InGaTeSe (P2/m), ε_[001] = +1.6%, uniaxial / r2SCAN meta-GGA / volume per atom: 26.0 Å³/atom
zinc zirconate (R3c) / SevenNet-l3i5 (machine-learned potential) (remark: without LO-TO splitting) / highest optical phonon frequency at Γ: 707 cm⁻¹
Al₅P₄As (Imm2) / WC / computed bandgap energy: 1.30 eV
Li5TiP3 (C2/c) / GGA-PBE / electron band mass: 0.63 m0
GaTaCl₈ (P2) / LAK (remark: doubtful) / electron band mass: 4.31 m0
Fe₃Rh (R3̄m) / MACE-MPA-0 (machine-learned potential) / bulk modulus B: 193 GPa
Na₂Ca₆BiSbO₁₂ (R3̄) / SevenNet-l3i5 (machine-learned potential) / lowest q = 0 optical phonon frequency ν_opt (minus sign if imaginary): 102.7 cm⁻¹
C (Fd-3m), at 1.5 GPa / DFT-LDA / a-axis lattice constant: 3.528 Å / density: 3.634 g/cc / mean nearest-neighbour distance: 1.528 Å; vs measured: C (diamond, Fd-3m) at ambient pressure: a = 3.567 Å (natural diamond), density = 3.51 g/cm³ (type IIa)
ZnInAlO₄ (Imma), ε_[010] = -4.5%, uniaxial / GGA-PBEsol / volume per atom: 10.9 Å³/atom
MoSSe (P-3m1) / HSEsol / computed lowest direct band-gap energy E_dir: 2.107 eV
AlTaN₂O (C2/m) / LAK / computed bandgap energy: 1.91 eV
In₄PAs₂Sb (Pmm2), +2.4% (001) biaxial strain, out-of-plane dimension fixed / DFT-LDA / computed bandgap energy: 0.00 eV